First-principles data

compound, space group, system, method, remark, result
NbSiC2, #186, "neutral antisite silicon on the niobium sublattice (Si(Nb)), 32-atom host supercell", SCAN, -, electronic DOS in a window of about ±0.4 eV centered on the Fermi energy 0.342 states/eV per atom
Sc-Zn compound ScZn3, #194, -, AM05, -, electronic DOS in a window of about ±0.4 eV centered on the Fermi energy 0.482 states/eV per atom
Ti3Ta3C4N2, #99, "neutral carbon vacancy (V(C)) (site 3 of 4), 48-atom host supercell", DFT (PBE), -, electronic DOS in a window of about ±0.4 eV centered on the Fermi energy 0.377 states/eV per atom
W3AlMo2N6 (tungsten aluminum molybdenum nitride), #8, -, r2SCAN+rVV10, -, electronic DOS in a window of about ±0.4 eV centered on the Fermi energy 0.300 states/eV per atom
hcp Al, #194, "neutral hydrogen in an interstitial position (H(i)), 48-atom host supercell", DFT (PBE), doubtful, electronic DOS in a window of about ±0.4 eV centered on the Fermi energy 0.438 states/eV per atom
W-Mo-Cu-Al compound WMoCuAl5, #123, "nickel dopant on a copper site (Ni(Cu)), site fraction 1/4", DFT (PBE), doubtful, electronic DOS in a window of about ±0.4 eV centered on the Fermi energy 0.300 states/eV per atom
Ti2ZrCN2, P3m1, -, r2SCAN meta-GGA, -, electronic DOS in a window of about ±0.4 eV centered on the Fermi energy 0.353 states/eV per atom
Ba-Al compound BaAl4, #71, -3% biaxial strain in the (100) plane, DFT (PBEsol), -, electronic DOS in a window of about ±0.4 eV centered on the Fermi energy 0.300 states/eV per atom
Ga4As3N, #215, "germanium dopant on an arsenic site (Ge(As)), site fraction 1/12", DFT (PBEsol), -, electronic DOS in a window of about ±0.4 eV centered on the Fermi energy 0.174 states/eV per atom
WMoN2 (tungsten molybdenum nitride), #187, -, DFT (PBE), -, electronic DOS in a window of about ±0.4 eV centered on the Fermi energy 0.561 states/eV per atom
FeIrMn2, Fm-3m, "neutral Ir vacancy, 32-atom cell", DFT (PBE), -, electronic DOS in a window of about ±0.4 eV centered on the Fermi energy 1.052 states/eV per atom; spin polarization P close to the Fermi level 72.88 %; total magnetic moment per cell 53.63 μ_B; largest on-site spin moment 2.954 μ_B
Ru-Rh-Ni-Al compound Ru3Rh2NiAl6, #12, "neutral antisite aluminum on the ruthenium sublattice (Al(Ru)) (8-fold site), 24-atom host supercell", AM05, -, electronic DOS in a window of about ±0.4 eV centered on the Fermi energy 0.293 states/eV per atom
Ag-Cu-Al compound Ag7Cu6Al, #6, "neutral copper vacancy (V(Cu)) (site 6 of 6), 28-atom host supercell", DFT (PBEsol), -, electronic DOS in a window of about ±0.4 eV centered on the Fermi energy 0.294 states/eV per atom
Co-Pd compound CoPd, #166, "neutral nitrogen in an interstitial position (N(i)), 32-atom host supercell", DFT (PBEsol), -, electronic DOS in a window of about ±0.4 eV centered on the Fermi energy 1.182 states/eV per atom; spin polarization P close to the Fermi level -62.83 %; total magnetic moment per cell 31.21 μ_B; largest on-site spin moment 1.887 μ_B
Ti2CSn MAX phase, -, -, LAK, -, electronic DOS in a window of about ±0.4 eV centered on the Fermi energy 0.421 states/eV per atom
Mg5AgAuZn5, Pm, -, DFT (PBEsol), doubtful, electronic DOS in a window of about ±0.4 eV centered on the Fermi energy 0.325 states/eV per atom